Q: What does transition-state theory on PBEsol with r²SCAN+rVV10's prefactor give for the isolated Zn adatom on Ag(111) at an A step (square microfacet) (remark: the same calculation in r2SCAN+rVV10 missed its lab check on barriers)?
A: The edge-diffusion jump rate per path along the base of the step at 25 °C is 9.6e+06 s⁻¹, the edge-diffusion jump rate per path along the base of the step at 100 °C is 1.3e+08 s⁻¹, the edge-diffusion jump rate per path along the base of the step at 250 °C is 2.5e+09 s⁻¹ and the edge-diffusion jump rate per path along the base of the step at 400 °C is 1.3e+10 s⁻¹.

Q: What does transition-state theory on PBEsol give for the isolated Ni adatom on Ti(0001) at an A step (square microfacet) (remark: the same calculation in r2SCAN+rVV10 missed its lab check on barriers)?
A: The edge-diffusion jump rate per path along the base of the step at 25 °C is 1.6e+06 s⁻¹, the edge-diffusion jump rate per path along the base of the step at 100 °C is 3.1e+07 s⁻¹, the edge-diffusion jump rate per path along the base of the step at 250 °C is 8.8e+08 s⁻¹ and the edge-diffusion jump rate per path along the base of the step at 400 °C is 5.6e+09 s⁻¹.